ωB97X-D3(BJ) predicts that gaseous AlBr3(NHMe2)⁺ (doublet, cation of: tribromo(dimethylamine)aluminium) has a min. Al-Br distance (centre to ligand) of 2.198 Å, a longest Al–Br distance from the central atom to a ligand of 2.328 Å, an Al–N distance of 1.934 Å, a min ∠Br-Al-Br of 77 deg, a ∠(Br–Al–Br)_max of 125 deg and a minimum bond angle θ(Br–Al–N) of 107 deg.